{"compound": "Rh(acac)(CO)2* = Rh(CO)2* + acac* on Rh(211) (Al precoverage 5.6 nm⁻²)", "system": "1.78 nm² cell, acac: acetylacetonate", "method": "r2SCAN+rVV10//rev-vdW-DF2", "remark": "the same calculation in rev-vdW-DF2 missed its lab check on clean surfaces' barriers; the barrier may be too high, as the path starts above the reactants' lowest state; the slab's lower magnetic state isn't used; the clean surface's value is doubtful; further bonds break past the saddle", "transition-state energy relative to that on the clean surface, both referenced to the gas phase [eV]": 0.24}
{"compound": "decomposition CH3OH* → CH3* + OH* at 1.3 (Cp) nm⁻² precoverage on Ru(0001)", "system": "1.59 nm² cell", "method": "r2SCAN+rVV10//rev-vdW-DF2", "remark": "the same calculation in rev-vdW-DF2 missed its lab check on clean surfaces' barriers; a structure isn't fully relaxed; a lower path, on which other bonds change too, may exist; the clean surface's cell may differ in width", "transition-state energy relative to that on the clean surface, both referenced to the gas phase [eV]": -0.32}
{"compound": "dissociation of adsorbed HCOOH into adsorbed COOH and H on Ir(111) with 1.9 preadsorbed Cp ligands per nm²", "system": "1.61 nm² cell", "method": "r2SCAN+rVV10//rev-vdW-DF2", "remark": "the same calculation in rev-vdW-DF2 missed its lab check on clean surfaces' barriers; the layer has a lower arrangement that the search missed; the clean surface's cell may differ in width", "transition-state energy relative to that on the clean surface, both referenced to the gas phase [eV]": -0.01}
{"compound": "CH3OH(ads) → CH2OH(ads) + H(ads) on acetylacetonate-covered Mo(110) (2.3 ligands/nm²)", "system": "1.75 nm² cell, acac: acetylacetonate", "method": "r2SCAN+rVV10//rev-vdW-DF2", "remark": "the same calculation in rev-vdW-DF2 missed its lab check on clean surfaces' barriers; the layer has a lower arrangement that the search missed; the barrier may be too high, as the path starts above the reactants' lowest state; the clean surface's cell may differ in width", "transition-state energy relative to that on the clean surface, both referenced to the gas phase [eV]": 0.29}